Relaxed structures from a DFT study of Ge on As's site at the Ga core of the Lomer edge dislocation in GaAs (F-43m)

They can include metastable forms and reference structures, such as a clean host or a free molecule. Learned potentials proposed many of the starting structures, and made any amorphous part.

The defect in the dipole's cell (As279Ga280Ge, charge -1), relaxed in r2SCAN:
560
Lattice="19.9079 -20.1493 -2.0116 19.9108 20.1493 1.9971 0 0 16.0337" pbc="T T T"
Ga 19.951 -18.005 -0.009
As 22.039 -16.559 -0.003
As 18.074 -16.512 -0.007
Ga 24.431 -12.287 -0.01
Ga 20.439 -12.25 -0.008
Ga 16.545 -12.141 -0.006
Ga 12.632 -11.979 -0.005
As 26.512 -10.886 -0.01
As 18.531 -10.753 -0.007
As 22.453 -10.812 -0.009
As 10.617 -10.675 -0.004
As 14.638 -10.678 -0.006
Ga 8.634 -6.683 0.005
Ga 12.596 -6.673 -0.005
Ga 16.495 -6.561 -0.006
Ga 20.366 -6.474 -0.008
Ga 24.378 -6.469 -0.01
Ga 28.471 -6.378 -0.011
Ga 32.586 -6.377 -0.011
As 10.615 -5.364 -0.005
As 6.74 -5.235 -0.005
As 14.502 -5.222 -0.005
As 18.354 -5.036 -0.008
As 22.318 -5.027 -0.009
As 26.357 -4.975 -0.011
As 34.695 -4.975 -0.013
As 30.526 -4.854 -0.013
Ga 9.385 -1.237 -0.018
Ga 11.821 -1.233 -0.006
Ga 5.55 -0.855 -0.047
Ga 15.672 -0.819 -0.007
Ga 1.551 -0.745 -0.011
Ga 19.689 -0.741 -0.008
Ga 23.726 -0.698 -0.009
Ga 37.329 -0.698 -0.016
Ga 27.817 -0.62 -0.011
Ga 33.236 -0.62 -0.013
As 19.557 -19.406 1.996
Ga 18.291 -15.096 1.997
Ga 22.254 -15.138 1.998
As 20.326 -13.668 1.998
As 24.346 -13.737 1.996
As 16.476 -13.518 1.998
Ga 18.528 -9.358 1.997
Ga 22.454 -9.366 1.995
Ga 26.502 -9.396 1.994
Ga 10.619 -9.337 2.004
Ga 14.626 -9.332 1.999
As 8.613 -8.025 2.007
As 12.624 -8.016 2
As 16.577 -7.931 1.998
As 20.47 -7.898 1.996
As 24.465 -7.929 1.994
As 28.513 -7.876 1.993
Ga 10.609 -4.027 1.996
Ga 6.832 -3.861 1.989
Ga 14.38 -3.86 1.999
Ga 18.156 -3.623 1.996
Ga 22.128 -3.595 1.995
Ga 26.221 -3.519 1.993
Ga 34.837 -3.519 1.991
Ga 30.53 -3.361 1.992
As 8.785 -2.512 1.993
As 12.435 -2.51 1.998
As 5.114 -2.206 2.002
As 16.107 -2.212 1.997
As 20.047 -2.148 1.996
As 24.058 -2.118 1.995
As 36.996 -2.119 1.989
As 28.223 -2.023 1.993
As 32.831 -2.024 1.991
Ga 8.188 1.905 1.995
Ga 13.048 1.913 1.998
Ga 4.045 2.098 2.001
Ga 17.179 2.099 1.996
Ga 21.191 2.147 1.996
Ga 25.129 2.207 1.996
Ga 35.925 2.206 1.99
Ga 28.793 2.681 1.993
Ga 32.26 2.681 1.992
As 10.624 3.111 2.003
As 6.24 3.464 2.003
As 14.994 3.467 1.999
As 19.098 3.584 1.997
As 23.068 3.637 1.996
As 26.77 3.933 1.994
As 34.283 3.932 1.992
As 30.526 4.278 1.993
Ga 8.602 7.714 2
Ga 12.638 7.72 2
Ga 16.714 7.867 1.998
Ga 20.705 7.902 1.997
Ga 24.597 8.011 1.995
Ga 28.511 8.173 1.994
As 10.619 9.242 2
As 14.634 9.267 1.999
As 18.69 9.337 1.998
As 22.611 9.398 1.995
As 26.504 9.473 1.994
Ga 24.643 13.6 1.996
Ga 16.772 13.684 1.999
Ga 20.784 13.678 2.001
As 18.827 15.122 1.995
As 22.779 15.118 1.982
Ga 19.951 -18.006 4.001
As 22.043 -16.564 4
As 18.075 -16.513 4.001
Ga 24.431 -12.285 3.999
Ga 20.436 -12.244 4.001
Ga 16.544 -12.141 4.003
Ga 12.633 -11.981 4.005
As 26.512 -10.885 3.998
As 22.453 -10.811 3.999
As 10.618 -10.678 4.007
As 14.638 -10.678 4.003
As 18.529 -10.75 4.002
Ga 8.63 -6.673 4.004
Ga 12.594 -6.672 4.003
Ga 16.494 -6.561 4.002
Ga 20.365 -6.474 4
Ga 24.378 -6.469 3.998
Ga 28.471 -6.379 3.997
Ga 32.587 -6.378 3.996
As 10.612 -5.359 4.002
As 6.727 -5.221 4
As 14.5 -5.222 4.003
As 18.353 -5.036 4.001
As 22.317 -5.027 4
As 26.357 -4.975 3.998
As 34.697 -4.975 3.996
As 30.527 -4.854 3.997
Ga 9.389 -1.242 3.999
Ga 11.824 -1.236 4.003
Ga 5.544 -0.838 4.004
Ga 15.672 -0.82 4.001
Ga 1.544 -0.747 4.004
Ga 19.689 -0.742 4.001
Ga 23.727 -0.698 3.999
Ga 37.328 -0.7 3.993
Ga 27.819 -0.621 3.998
Ga 33.236 -0.621 3.996
As 7.743 0.528 4.002
As 13.477 0.53 4.002
As 3.677 0.694 4.008
As 17.552 0.694 4
As 21.585 0.744 4
As 25.622 0.817 4
As 35.432 0.816 3.994
As 29.283 1.343 3.997
As 31.771 1.343 3.996
Ga 10.623 4.633 4.005
Ga 6.402 4.905 4.005
Ga 14.833 4.91 4.003
Ga 18.886 5.008 4.001
Ga 22.852 5.054 4
Ga 26.68 5.307 3.998
Ga 34.373 5.305 3.996
Ga 30.527 5.578 3.997
As 8.583 6.212 4.005
As 12.655 6.216 4.005
As 16.797 6.412 4.002
As 20.814 6.477 4.001
As 24.666 6.631 3.998
As 28.517 6.837 3.998
As 32.537 6.836 3.996
Ga 10.62 10.747 4.005
Ga 14.647 10.757 4.004
Ga 18.691 10.781 4.004
Ga 22.614 10.792 4.001
Ga 26.514 10.819 3.999
As 16.681 12.221 4.003
As 20.669 12.247 4.002
As 24.564 12.219 3.996
As 12.633 12.274 4.004
Ga 22.99 16.518 3.994
Ga 19.022 16.554 3.999
As 21.1 17.999 3.996
As 19.557 -19.406 6.006
Ga 18.292 -15.096 6.005
Ga 22.254 -15.139 6.003
As 20.326 -13.668 6.002
As 24.346 -13.737 6.002
As 16.477 -13.519 6.006
Ga 18.527 -9.358 6.007
Ga 22.453 -9.366 6.004
Ga 26.501 -9.396 6.003
Ga 10.614 -9.331 6.008
Ga 14.624 -9.331 6.007
As 8.607 -8.016 6.009
As 12.622 -8.014 6.007
As 16.576 -7.93 6.007
As 20.469 -7.898 6.005
As 24.464 -7.929 6.003
As 28.513 -7.876 6.002
Ga 10.611 -4.028 6.008
Ga 6.84 -3.867 6.009
Ga 14.38 -3.86 6.007
Ga 18.156 -3.623 6.005
Ga 22.128 -3.595 6.004
Ga 26.221 -3.52 6.002
Ga 34.836 -3.52 6
Ga 30.53 -3.361 6.001
As 8.786 -2.512 6.008
As 12.435 -2.509 6.008
As 5.116 -2.217 6.011
As 16.107 -2.212 6.006
As 20.047 -2.148 6.005
As 24.058 -2.118 6.004
As 36.996 -2.118 5.999
As 28.224 -2.023 6.002
As 32.831 -2.024 6
Ga 8.174 1.898 6.01
Ga 13.045 1.911 6.006
Ga 4.049 2.092 6.012
Ga 17.178 2.099 6.005
Ga 21.191 2.146 6.004
Ga 25.129 2.206 6.004
Ga 35.926 2.204 5.998
Ga 28.793 2.681 6.001
Ga 32.261 2.681 6
As 10.617 3.106 6.008
As 6.237 3.466 6.01
As 14.992 3.466 6.007
As 19.097 3.583 6.005
As 23.068 3.636 6.004
As 26.77 3.932 6.002
As 34.284 3.93 5.999
As 30.527 4.277 6.001
Ga 8.602 7.715 6.009
Ga 12.639 7.72 6.008
Ga 16.713 7.865 6.007
Ga 20.704 7.9 6.005
Ga 24.597 8.008 6.004
Ga 28.511 8.171 6.002
As 10.619 9.243 6.009
As 14.634 9.267 6.008
As 18.689 9.334 6.007
As 22.611 9.395 6.004
As 26.504 9.47 6.003
Ga 24.645 13.586 6.002
Ga 16.771 13.682 6.007
Ga 20.778 13.671 6.005
As 18.827 15.122 6.005
As 22.785 15.11 6.003
Ga 19.951 -18.005 8.012
As 22.04 -16.56 8.003
As 18.074 -16.513 8.009
Ga 24.431 -12.287 8.008
Ga 20.439 -12.25 8.009
Ga 16.545 -12.142 8.01
Ga 12.634 -11.981 8.01
As 26.512 -10.886 8.007
As 18.531 -10.753 8.01
As 22.453 -10.812 8.008
As 10.619 -10.679 8.009
As 14.639 -10.678 8.01
Ga 8.63 -6.673 8.014
Ga 12.594 -6.672 8.012
Ga 16.494 -6.561 8.011
Ga 20.365 -6.474 8.009
Ga 24.378 -6.469 8.007
Ga 28.471 -6.379 8.006
Ga 32.587 -6.378 8.005
As 10.612 -5.359 8.014
As 6.727 -5.222 8.017
As 14.5 -5.222 8.012
As 18.353 -5.035 8.01
As 22.317 -5.027 8.008
As 26.357 -4.975 8.007
As 34.697 -4.975 8.005
As 30.527 -4.854 8.006
Ga 9.389 -1.242 8.018
Ga 11.824 -1.236 8.014
Ga 5.545 -0.837 8.018
Ga 15.672 -0.82 8.01
Ga 1.544 -0.747 8.02
Ga 19.689 -0.741 8.009
Ga 23.727 -0.698 8.008
Ga 37.328 -0.7 8.004
Ga 27.819 -0.621 8.007
Ga 33.237 -0.621 8.005
As 7.744 0.528 8.018
As 13.477 0.53 8.011
As 3.677 0.694 8.017
As 17.552 0.695 8.009
As 21.585 0.745 8.008
As 25.622 0.817 8.008
As 35.432 0.816 8.003
As 29.283 1.343 8.006
As 31.771 1.343 8.005
Ga 10.622 4.633 8.012
Ga 6.402 4.905 8.017
Ga 14.832 4.909 8.011
Ga 18.885 5.007 8.01
Ga 22.851 5.053 8.009
Ga 26.68 5.305 8.006
Ga 34.375 5.303 8.004
Ga 30.527 5.577 8.005
As 8.583 6.211 8.013
As 12.655 6.216 8.011
As 16.796 6.41 8.011
As 20.814 6.475 8.009
As 24.666 6.629 8.007
As 28.517 6.835 8.006
As 32.539 6.832 8.004
Ga 10.62 10.746 8.013
Ga 14.647 10.757 8.012
Ga 18.691 10.781 8.011
Ga 22.614 10.79 8.008
Ga 26.515 10.817 8.007
As 16.682 12.221 8.012
As 20.671 12.248 8.01
As 24.565 12.217 8.007
As 12.633 12.274 8.013
Ga 22.982 16.518 8.009
Ga 19.018 16.552 8.01
As 21.096 18.001 8.009
As 19.558 -19.408 10.013
Ga 18.292 -15.097 10.014
Ga 22.256 -15.146 10.014
As 20.329 -13.673 10.013
As 24.347 -13.74 10.012
As 16.477 -13.519 10.015
Ga 18.529 -9.359 10.014
Ga 22.454 -9.368 10.012
Ga 26.501 -9.397 10.011
Ga 10.619 -9.337 10.012
Ga 14.626 -9.332 10.014
As 8.613 -8.026 10.011
As 12.625 -8.017 10.015
As 16.578 -7.932 10.015
As 20.47 -7.899 10.013
As 24.464 -7.93 10.011
As 28.513 -7.876 10.01
Ga 10.609 -4.026 10.021
Ga 6.832 -3.861 10.028
Ga 14.38 -3.86 10.016
Ga 18.156 -3.622 10.014
Ga 22.129 -3.595 10.012
Ga 26.221 -3.519 10.011
Ga 34.837 -3.519 10.01
Ga 30.53 -3.361 10.011
As 8.784 -2.512 10.024
As 12.435 -2.509 10.019
As 5.114 -2.206 10.02
As 16.107 -2.212 10.015
As 20.047 -2.147 10.013
As 24.058 -2.118 10.012
As 36.996 -2.119 10.009
As 28.223 -2.023 10.011
As 32.831 -2.024 10.009
Ga 8.189 1.905 10.026
Ga 13.047 1.912 10.016
Ga 4.046 2.098 10.024
Ga 17.179 2.099 10.014
Ga 21.191 2.146 10.013
Ga 25.129 2.206 10.012
Ga 35.926 2.205 10.008
Ga 28.793 2.681 10.011
Ga 32.26 2.681 10.009
As 10.624 3.111 10.014
As 6.24 3.464 10.018
As 14.994 3.467 10.015
As 19.098 3.583 10.014
As 23.068 3.637 10.013
As 26.77 3.932 10.011
As 34.283 3.931 10.009
As 30.526 4.277 10.01
Ga 8.602 7.714 10.018
Ga 12.638 7.719 10.016
Ga 16.713 7.864 10.014
Ga 20.704 7.9 10.013
Ga 24.598 8.008 10.011
Ga 28.511 8.171 10.01
As 10.618 9.242 10.017
As 14.634 9.266 10.016
As 18.689 9.334 10.014
As 22.611 9.395 10.012
As 26.504 9.47 10.011
Ga 24.645 13.586 10.013
Ga 16.771 13.682 10.016
Ga 20.778 13.671 10.014
As 18.827 15.122 10.016
As 22.785 15.11 10.015
Ga 19.952 -18.007 12.018
As 22.046 -16.57 12.017
As 18.075 -16.513 12.017
Ga 24.431 -12.288 12.016
Ga 20.439 -12.25 12.017
Ga 16.545 -12.141 12.019
Ga 12.632 -11.979 12.02
As 26.512 -10.887 12.015
As 18.531 -10.753 12.018
As 22.454 -10.813 12.016
As 10.617 -10.675 12.02
As 14.638 -10.678 12.019
Ga 8.635 -6.684 12.013
Ga 12.596 -6.673 12.019
Ga 16.495 -6.562 12.019
Ga 20.366 -6.475 12.017
Ga 24.378 -6.469 12.015
Ga 28.471 -6.378 12.014
Ga 32.586 -6.377 12.013
As 10.615 -5.364 12.022
As 6.741 -5.236 12.022
As 14.503 -5.223 12.02
As 18.354 -5.036 12.018
As 22.318 -5.027 12.017
As 26.357 -4.975 12.015
As 34.696 -4.975 12.014
As 30.526 -4.854 12.015
Ga 9.386 -1.236 12.034
Ga 11.821 -1.233 12.023
Ga 15.672 -0.819 12.019
Ga 1.551 -0.745 12.036
Ga 19.689 -0.741 12.018
Ga 23.726 -0.698 12.016
Ga 37.329 -0.698 12.014
Ga 27.817 -0.62 12.015
Ga 33.236 -0.62 12.014
As 7.745 0.537 12.018
As 13.479 0.531 12.02
As 3.686 0.692 12.012
As 17.553 0.695 12.018
As 21.585 0.745 12.017
As 25.621 0.817 12.017
As 35.432 0.817 12.011
As 29.282 1.343 12.015
As 31.77 1.343 12.013
Ga 10.624 4.631 12.022
Ga 6.402 4.901 12.025
Ga 14.834 4.91 12.02
Ga 18.886 5.008 12.018
Ga 22.852 5.054 12.017
Ga 26.68 5.307 12.015
Ga 34.374 5.305 12.013
Ga 30.527 5.578 12.014
As 8.583 6.21 12.022
As 12.656 6.216 12.02
As 16.797 6.412 12.02
As 20.815 6.477 12.018
As 24.666 6.631 12.016
As 28.517 6.837 12.015
As 32.537 6.836 12.013
Ga 10.62 10.746 12.021
Ga 14.647 10.757 12.02
Ga 18.691 10.781 12.018
Ga 22.614 10.792 12.015
Ga 26.514 10.819 12.015
As 16.681 12.22 12.02
As 20.669 12.247 12.018
As 24.564 12.219 12.018
As 12.633 12.274 12.021
Ga 22.99 16.518 12.025
Ga 19.022 16.555 12.022
As 21.1 18 12.022
Ga 5.552 -0.857 12.07
As 19.558 -19.408 14.023
Ga 18.292 -15.097 14.021
Ga 22.256 -15.146 14.02
As 20.329 -13.672 14.021
As 24.347 -13.74 14.02
As 16.477 -13.519 14.023
Ga 18.528 -9.359 14.022
Ga 22.454 -9.367 14.02
Ga 26.502 -9.396 14.019
Ga 10.614 -9.331 14.025
Ga 14.625 -9.331 14.023
As 8.609 -8.016 14.026
As 12.624 -8.016 14.024
As 16.577 -7.931 14.023
As 20.47 -7.899 14.021
As 24.465 -7.93 14.019
As 28.513 -7.876 14.019
Ga 10.623 -4.026 14.025
Ga 6.814 -3.861 14.024
Ga 14.387 -3.86 14.024
Ga 18.159 -3.622 14.022
Ga 22.129 -3.595 14.02
Ga 26.219 -3.519 14.019
Ga 34.83 -3.516 14.017
Ga 30.527 -3.355 14.018
As 8.792 -2.53 14.025
As 12.446 -2.507 14.025
Ge 5.139 -2.215 14.028
As 16.112 -2.212 14.023
As 20.049 -2.147 14.022
As 24.057 -2.117 14.021
As 36.984 -2.119 14.016
As 28.22 -2.022 14.019
As 32.825 -2.023 14.017
Ga 8.182 1.898 14.027
Ga 13.047 1.914 14.024
Ga 4.048 2.076 14.029
Ga 17.179 2.099 14.022
Ga 21.192 2.147 14.021
Ga 25.129 2.207 14.021
Ga 35.926 2.205 14.015
Ga 28.793 2.682 14.019
Ga 32.26 2.681 14.017
As 10.623 3.108 14.026
As 6.237 3.46 14.027
As 14.994 3.467 14.024
As 19.098 3.584 14.023
As 23.068 3.637 14.022
As 26.77 3.933 14.019
As 34.283 3.931 14.017
As 30.527 4.277 14.018
Ga 8.603 7.713 14.026
Ga 12.639 7.719 14.025
Ga 16.714 7.867 14.024
Ga 20.706 7.902 14.022
Ga 24.598 8.011 14.02
Ga 28.511 8.173 14.019
As 10.619 9.242 14.026
As 14.634 9.267 14.025
As 18.69 9.337 14.024
As 22.611 9.398 14.021
As 26.504 9.473 14.02
Ga 24.643 13.6 14.019
Ga 16.772 13.684 14.024
Ga 20.785 13.678 14.019
As 18.827 15.122 14.025
As 22.779 15.119 14.036
As 7.744 0.537 16.037
As 13.479 0.531 16.027
As 3.684 0.693 16.047
As 17.553 0.695 16.026
As 21.585 0.745 16.025
As 25.621 0.818 16.025
As 35.432 0.817 16.02
As 29.282 1.343 16.023
As 31.77 1.343 16.022
Ga 10.624 4.631 16.029
Ga 6.402 4.901 16.029
Ga 14.834 4.91 16.028
Ga 18.886 5.009 16.027
Ga 22.852 5.055 16.026
Ga 26.68 5.307 16.024
Ga 34.374 5.305 16.021
Ga 30.527 5.578 16.022
As 8.583 6.21 16.03
As 12.656 6.216 16.029
As 16.797 6.412 16.028
As 20.815 6.477 16.026
As 24.666 6.632 16.024
As 28.517 6.838 16.023
As 32.537 6.836 16.021
Ga 10.621 10.747 16.03
Ga 14.648 10.758 16.029
Ga 18.695 10.786 16.028
Ga 22.616 10.797 16.025
Ga 26.513 10.824 16.024
As 16.682 12.222 16.028
As 24.565 12.225 16.024
As 12.633 12.274 16.029
As 20.673 12.254 16.026
Ga 19.013 16.562 16.027
Ga 23.034 16.57 16.026
As 21.086 17.987 16.026
